r2SCAN gives an O atom (bonded to 2 In and 1 Ga; 3.34 Å from the defect) at an O vacancy holding two H (charge +2; as one H on metal and a hydroxyl; the missing O was bonded to 1 In and 2 Ga; nearest metals Ga at 1.7 Å, In at 2.2 Å, Ga at 2.5 Å, Zn at 3.0 Å and Ga at 3.5 Å) in low-density amorphous structure of InGaZnO4 at 5.53 grams per cubic centimetre (remark: such values missed their lab check; a learned potential made the glass) a quadrupole coupling C_Q of ¹⁷O of 4.42 MHz and a field-gradient asymmetry η of 0.65.